Relaxed structures from a DFT study of Ga at the coincidence interface of Mo(110) with TiN(001)

They can include metastable forms and reference structures, such as a clean host or a free molecule. Learned potentials proposed many of the starting structures, and made any amorphous part.

A slab (GaMo70N40Ti40), relaxed in r2SCAN with the first 32 atoms held:
151
Lattice="8.1857 0 0 1.819 10.29 0 0 0 33.25" pbc="T T F"
N 4.089 0.005 12.863
N 6.086 2.062 12.922
N 3.911 8.238 12.922
N 8.182 0.005 13.041
Ti 6.168 0.064 13.035
Ti 4.034 2.011 12.991
Ti 6.02 4.098 13.034
Ti 3.977 6.202 13.034
Ti 5.963 8.289 12.991
Ti 3.829 10.236 13.035
N 2.019 2.01 13.082
Ti 8.172 2.113 13.133
N 4.009 4.092 13.115
N 8.086 4.113 13.121
Ti 1.993 4.152 13.093
Ti 8.005 6.148 13.093
N 1.911 6.187 13.121
N 5.988 6.208 13.115
Ti 1.825 8.187 13.133
N 7.979 8.29 13.082
Mo 4.084 3.924 15.32
Mo 5.913 6.376 15.32
Mo 2.296 1.404 15.428
Mo 7.701 8.896 15.428
Mo 7.676 1.217 15.636
Mo 5.024 1.285 15.592
Mo 6.889 3.854 15.612
Mo 3.108 6.446 15.612
Mo 4.973 9.015 15.592
Mo 2.321 9.083 15.636
Mo 1.295 3.851 15.683
Mo 8.702 6.449 15.683
N 2.042 0.005 6.5
N 6.136 0.005 6.5
N 4.043 2.067 6.507
N 8.138 2.067 6.511
N 1.952 4.123 6.533
N 6.045 4.124 6.525
N 3.952 6.176 6.525
N 8.045 6.177 6.533
N 1.859 8.233 6.511
N 5.953 8.233 6.507
Ti 4.089 0.005 6.67
Ti 8.182 0.005 6.691
Ti 1.997 2.068 6.704
Ti 6.091 2.07 6.686
Ti 3.998 4.125 6.714
Ti 8.091 4.125 6.715
Ti 1.906 6.175 6.715
Ti 5.999 6.176 6.714
Ti 3.906 8.231 6.686
Ti 8 8.232 6.704
Ti 2.038 0.005 8.714
N 4.089 0.005 8.677
Ti 6.14 0.005 8.714
N 8.182 0.005 8.717
N 1.997 2.065 8.736
Ti 4.042 2.066 8.723
N 6.092 2.065 8.702
Ti 8.14 2.064 8.723
Ti 1.952 4.121 8.747
Ti 6.044 4.125 8.74
N 8.091 4.122 8.748
N 1.906 6.178 8.748
Ti 3.953 6.175 8.74
Ti 8.045 6.179 8.747
Ti 1.857 8.236 8.723
N 3.905 8.235 8.701
Ti 5.955 8.234 8.723
N 8 8.235 8.736
N 3.998 4.122 8.752
N 5.999 6.178 8.752
Ti 4.089 0.005 10.831
Ti 6.102 2.06 10.844
Ti 3.895 8.24 10.844
N 2.038 0.005 10.872
N 6.14 0.005 10.872
Ti 8.182 0.005 10.862
Ti 1.989 2.057 10.881
N 4.042 2.064 10.873
N 8.141 2.062 10.905
N 1.951 4.12 10.933
Ti 3.994 4.117 10.909
N 6.047 4.125 10.904
Ti 8.098 4.114 10.886
Ti 1.899 6.187 10.887
N 3.951 6.176 10.904
Ti 6.003 6.183 10.91
N 8.047 6.18 10.933
N 1.856 8.238 10.905
N 5.956 8.236 10.873
Ti 8.008 8.243 10.881
Mo 4.087 0.003 17.674
Mo 3.175 2.602 17.726
Mo 5.879 2.58 17.715
Mo 4.995 5.149 17.71
Mo 4.113 7.716 17.711
Mo 6.818 7.695 17.73
Mo 1.364 0.044 17.779
Mo 0.458 2.551 17.788
Mo 2.298 5.142 17.77
Mo 7.692 5.157 17.77
Mo 9.535 7.745 17.788
Mo 8.629 10.252 17.774
Mo 2.286 1.284 19.971
Mo 4.994 1.293 19.965
Mo 7.707 1.291 19.984
Mo 1.35 3.86 19.977
Mo 4.09 3.862 19.974
Mo 6.811 3.868 19.967
Mo 3.177 6.435 19.977
Mo 5.892 6.44 19.973
Mo 8.639 6.435 19.987
Mo 2.283 9.003 19.983
Mo 4.997 9.005 19.977
Mo 7.704 9.009 19.973
Mo 1.347 0.002 22.202
Mo 3.168 2.577 22.196
Mo 5.893 2.569 22.194
Mo 8.639 2.575 22.201
Mo 7.713 5.144 22.208
Mo 2.277 5.161 22.216
Mo 4.995 5.153 22.208
Mo 4.09 7.724 22.221
Mo 6.816 7.715 22.202
Mo 9.53 7.724 22.219
Mo 5.892 10.279 22.207
Mo 8.633 10.288 22.201
Mo 5.008 1.316 24.396
Mo 7.716 1.289 24.421
Mo 1.352 3.864 24.445
Mo 4.082 3.868 24.44
Mo 6.813 3.861 24.439
Mo 8.63 6.434 24.433
Mo 2.282 8.993 24.447
Mo 4.974 8.98 24.422
Mo 2.291 1.267 24.461
Mo 3.169 6.44 24.471
Mo 5.88 6.448 24.452
Mo 7.694 9.029 24.454
Mo 1.309 0.11 26.531
Mo 3.15 2.608 26.54
Mo 2.226 5.098 26.535
Mo 4.991 5.075 26.524
Mo 8.626 2.534 26.556
Mo 5.869 2.557 26.56
Mo 7.674 5.142 26.579
Mo 6.964 7.675 26.561
Mo 9.424 7.752 26.572
Mo 8.708 10.264 26.556
Ga 4.125 0.03 26.675

A slab (GaMo70N40Ti40), relaxed in r2SCAN with the first 32 atoms held:
151
Lattice="8.1857 0 0 1.819 10.29 0 0 0 33.25" pbc="T T F"
N 4.089 0.005 12.863
N 6.086 2.062 12.922
N 3.911 8.238 12.922
N 8.182 0.005 13.041
Ti 6.168 0.064 13.035
Ti 4.034 2.011 12.991
Ti 6.02 4.098 13.034
Ti 3.977 6.202 13.034
Ti 5.963 8.289 12.991
Ti 3.829 10.236 13.035
N 2.019 2.01 13.082
Ti 8.172 2.113 13.133
N 4.009 4.092 13.115
N 8.086 4.113 13.121
Ti 1.993 4.152 13.093
Ti 8.005 6.148 13.093
N 1.911 6.187 13.121
N 5.988 6.208 13.115
Ti 1.825 8.187 13.133
N 7.979 8.29 13.082
Mo 4.084 3.924 15.32
Mo 5.913 6.376 15.32
Mo 2.296 1.404 15.428
Mo 7.701 8.896 15.428
Mo 7.676 1.217 15.636
Mo 5.024 1.285 15.592
Mo 6.889 3.854 15.612
Mo 3.108 6.446 15.612
Mo 4.973 9.015 15.592
Mo 2.321 9.083 15.636
Mo 1.295 3.851 15.683
Mo 8.702 6.449 15.683
N 2.042 0.005 6.499
N 6.136 0.005 6.499
N 4.043 2.067 6.505
N 8.138 2.067 6.509
N 1.952 4.123 6.532
N 6.045 4.124 6.524
N 3.952 6.176 6.524
N 8.045 6.177 6.532
N 1.859 8.233 6.509
N 5.954 8.233 6.505
Ti 4.089 0.005 6.669
Ti 8.182 0.005 6.69
Ti 1.997 2.068 6.703
Ti 6.091 2.069 6.686
Ti 3.998 4.125 6.713
Ti 8.091 4.125 6.714
Ti 1.906 6.175 6.714
Ti 5.999 6.175 6.713
Ti 3.906 8.23 6.685
Ti 8 8.232 6.703
Ti 2.038 0.005 8.713
N 4.089 0.005 8.676
Ti 6.14 0.005 8.713
N 8.182 0.005 8.716
N 1.997 2.065 8.736
Ti 4.042 2.066 8.723
N 6.092 2.065 8.701
Ti 8.14 2.064 8.722
Ti 1.952 4.121 8.746
Ti 6.044 4.125 8.739
N 8.092 4.122 8.747
N 1.906 6.178 8.747
Ti 3.953 6.175 8.739
Ti 8.045 6.179 8.746
Ti 1.857 8.236 8.722
N 3.905 8.235 8.701
Ti 5.955 8.234 8.723
N 8.001 8.235 8.736
N 3.998 4.122 8.752
N 6 6.178 8.752
Ti 4.089 0.005 10.83
Ti 6.102 2.06 10.843
Ti 3.895 8.24 10.843
N 2.038 0.005 10.872
N 6.14 0.005 10.872
Ti 8.182 0.005 10.861
Ti 1.989 2.057 10.879
N 4.042 2.064 10.872
N 8.141 2.062 10.905
N 1.95 4.12 10.932
Ti 3.994 4.117 10.908
N 6.047 4.125 10.903
Ti 8.098 4.114 10.885
Ti 1.899 6.186 10.885
N 3.951 6.176 10.903
Ti 6.003 6.183 10.908
N 8.047 6.18 10.932
N 1.856 8.238 10.905
N 5.956 8.236 10.872
Ti 8.008 8.243 10.879
Mo 4.087 0.003 17.674
Mo 3.174 2.598 17.727
Mo 5.878 2.579 17.711
Mo 4.997 5.148 17.71
Mo 4.115 7.717 17.712
Mo 6.819 7.697 17.727
Mo 1.365 0.043 17.778
Mo 0.458 2.549 17.789
Mo 2.3 5.141 17.769
Mo 7.693 5.155 17.768
Mo 9.536 7.747 17.789
Mo 8.629 10.253 17.778
Mo 2.292 1.279 19.977
Mo 4.992 1.291 19.975
Mo 7.705 1.286 19.985
Mo 1.353 3.853 19.978
Mo 4.095 3.858 19.973
Mo 6.815 3.862 19.974
Mo 3.175 6.431 19.974
Mo 5.895 6.434 19.973
Mo 8.637 6.439 19.978
Mo 2.285 9.007 19.985
Mo 4.998 9.002 19.975
Mo 7.699 9.014 19.976
Mo 1.349 0.004 22.209
Mo 4.084 0 22.233
Mo 0.466 2.57 22.207
Mo 3.171 2.582 22.209
Mo 5.888 2.561 22.2
Mo 4.994 5.145 22.196
Mo 7.717 5.135 22.196
Mo 2.271 5.155 22.196
Mo 4.099 7.729 22.2
Mo 6.816 7.707 22.209
Mo 9.521 7.72 22.206
Mo 8.638 10.285 22.208
Mo 5.014 1.344 24.425
Mo 7.695 1.301 24.439
Mo 1.344 3.852 24.437
Mo 4.106 3.861 24.444
Mo 6.832 3.866 24.391
Mo 3.153 6.421 24.39
Mo 5.88 6.426 24.444
Mo 8.641 6.435 24.437
Mo 4.972 8.944 24.425
Mo 2.291 8.987 24.439
Mo 2.29 1.254 24.467
Mo 7.696 9.033 24.467
Mo 0.46 2.579 26.533
Mo 3.083 2.565 26.544
Mo 6.901 7.72 26.544
Mo 9.524 7.707 26.533
Mo 1.249 0.091 26.554
Mo 2.306 5.111 26.572
Mo 7.678 5.174 26.572
Mo 8.737 10.194 26.555
Ga 5.903 10.288 26.615
Mo 5.415 4.019 26.768
Mo 4.566 6.268 26.768

A slab (GaMo70N40Ti40), relaxed in r2SCAN with the first 32 atoms held:
151
Lattice="8.1857 0 0 1.819 10.29 0 0 0 33.25" pbc="T T F"
N 4.089 0.005 12.863
N 6.086 2.062 12.922
N 3.911 8.238 12.922
N 8.182 0.005 13.041
Ti 6.168 0.064 13.035
Ti 4.034 2.011 12.991
Ti 6.02 4.098 13.034
Ti 3.977 6.202 13.034
Ti 5.963 8.289 12.991
Ti 3.829 10.236 13.035
N 2.019 2.01 13.082
Ti 8.172 2.113 13.133
N 4.009 4.092 13.115
N 8.086 4.113 13.121
Ti 1.993 4.152 13.093
Ti 8.005 6.148 13.093
N 1.911 6.187 13.121
N 5.988 6.208 13.115
Ti 1.825 8.187 13.133
N 7.979 8.29 13.082
Mo 4.084 3.924 15.32
Mo 5.913 6.376 15.32
Mo 2.296 1.404 15.428
Mo 7.701 8.896 15.428
Mo 7.676 1.217 15.636
Mo 5.024 1.285 15.592
Mo 6.889 3.854 15.612
Mo 3.108 6.446 15.612
Mo 4.973 9.015 15.592
Mo 2.321 9.083 15.636
Mo 1.295 3.851 15.683
Mo 8.702 6.449 15.683
Ga 5.959 8.208 4.544
N 2.032 0.019 6.534
N 6.142 0.013 6.529
N 4.043 2.069 6.505
N 8.139 2.064 6.518
N 1.953 4.122 6.54
N 6.047 4.12 6.52
N 1.86 8.232 6.499
Ti 4.084 0.039 6.615
Ti 6.009 6.14 6.643
N 3.947 6.166 6.556
N 8.056 6.163 6.572
Ti 3.871 8.233 6.635
N 5.955 8.233 6.591
Ti 8.036 8.223 6.643
Ti 8.181 0.009 6.692
Ti 1.993 2.068 6.704
Ti 6.096 2.069 6.688
Ti 3.995 4.123 6.713
Ti 8.096 4.121 6.716
Ti 1.909 6.168 6.718
Ti 2.043 0.001 8.719
N 4.09 0.004 8.66
Ti 6.134 0.002 8.714
N 8.181 0.005 8.717
N 1.997 2.064 8.735
Ti 4.045 2.064 8.727
N 6.092 2.063 8.704
Ti 8.138 2.064 8.73
Ti 6.042 4.124 8.74
N 8.092 4.122 8.748
N 1.906 6.177 8.748
Ti 3.96 6.179 8.74
N 6.001 6.18 8.726
Ti 1.858 8.235 8.728
N 3.909 8.234 8.684
Ti 5.954 8.235 8.659
N 7.997 8.234 8.713
Ti 1.955 4.12 8.755
N 3.998 4.123 8.753
Ti 8.04 6.181 8.755
Ti 4.089 0 10.839
Ti 6.104 2.057 10.841
N 2.039 0.003 10.874
N 6.139 0.003 10.875
Ti 8.182 0 10.857
Ti 1.988 2.054 10.877
N 4.042 2.06 10.871
N 8.141 2.061 10.907
N 1.95 4.12 10.933
Ti 3.995 4.118 10.901
N 6.046 4.128 10.9
Ti 8.097 4.116 10.881
Ti 1.9 6.19 10.875
N 3.953 6.176 10.906
Ti 6.003 6.189 10.936
N 8.046 6.181 10.936
N 1.856 8.237 10.9
Ti 3.895 8.241 10.852
N 5.957 8.235 10.863
Ti 8.007 8.243 10.901
Mo 4.089 0.005 17.676
Mo 3.177 2.6 17.726
Mo 5.879 2.579 17.711
Mo 4.999 5.15 17.71
Mo 4.119 7.72 17.711
Mo 6.821 7.701 17.727
Mo 1.367 0.045 17.778
Mo 0.46 2.551 17.788
Mo 2.304 5.144 17.767
Mo 7.694 5.157 17.767
Mo 9.538 7.749 17.788
Mo 8.63 10.255 17.778
Mo 2.295 1.281 19.976
Mo 4.995 1.294 19.977
Mo 7.707 1.289 19.985
Mo 1.357 3.856 19.975
Mo 4.102 3.859 19.971
Mo 6.817 3.865 19.972
Mo 3.181 6.435 19.972
Mo 5.896 6.44 19.971
Mo 8.64 6.443 19.974
Mo 2.291 9.01 19.986
Mo 5.003 9.006 19.977
Mo 7.703 9.019 19.976
Mo 1.355 0.01 22.208
Mo 4.09 0.005 22.249
Mo 6.823 -0.001 22.209
Mo 0.462 2.577 22.198
Mo 3.175 2.584 22.209
Mo 5.884 2.556 22.21
Mo 4.999 5.15 22.194
Mo 7.719 5.138 22.183
Mo 2.279 5.161 22.183
Mo 4.114 7.743 22.21
Mo 6.823 7.715 22.209
Mo 9.536 7.722 22.198
Mo 2.283 1.271 24.447
Mo 7.693 1.313 24.427
Mo 1.34 3.865 24.417
Mo 4.106 3.855 24.436
Mo 6.825 3.875 24.382
Mo 3.173 6.424 24.382
Mo 5.892 6.443 24.436
Mo 8.659 6.433 24.417
Mo 2.305 8.986 24.427
Mo 7.715 9.027 24.447
Mo 4.992 1.312 24.472
Mo 5.006 8.987 24.471
Mo 3.044 2.575 26.508
Mo 8.61 2.614 26.514
Mo 1.389 7.684 26.514
Mo 6.955 7.722 26.508
Mo 1.166 0.107 26.577
Mo 2.333 5.088 26.558
Mo 7.666 5.21 26.558
Mo 8.832 10.191 26.577
Mo 5.409 4.013 26.748
Mo 4.59 6.283 26.748
